crystal	space group	system	theory	result
MgZnHfO₄	Imma	-	evGW@r2SCAN	theoretical minimum direct band gap 6.220 eV
Ga₄B₃As₇	R3m	under biaxial strain of +2% in the (0001) plane, other dimensions fixed	DFT-LDA	theoretical band-gap energy 0.17 eV
In₄Bi	Cmce	-	r2SCAN meta-GGA	enthalpy of formation 0.01 eV atom⁻¹
Si₁₃C	Imm2	at 5 GPa	HSE06 hybrid DFT	theoretical minimum direct band gap 0.302 eV
ScZr2Au3Al3	Amm2	on the lattice of ScZr2Cu3Al3	r2SCAN meta-GGA	average nearest-neighbor distance ⟨dNN⟩ 2.612 Å; average nearest-neighbor distance at the 9-coordinate Au site 2.680 Å
Y₄SnSbS₂	P2/m	ε_biax = -1.6% in the (010) plane	DFT (PBEsol)	V/N 24.0 A^3/atom
VS₂	R3m	at 0.5 GPa	MS-B86bl	electronic DOS in a window of about ±0.2 eV centered on the Fermi energy 0.255 states/eV per atom; Fermi velocity averaged over the Fermi surface 1.616 10⁵ m/s; spin polarisation in the vicinity of the Fermi level -67.79 %; maximum atom-resolved spin moment 0.967 Bohr magnetons
HfSe₂	R3̄m	-	r2SCAN+D3(BJ)	V/N 25.7 A^3/atom